SrCa3Ni4(SO4)8 (space group C2) / r²SCAN+U / volumetric mass density 3.42 g/cm³ / signed distance to the hull of all other phases (positive above) 16 meV per atom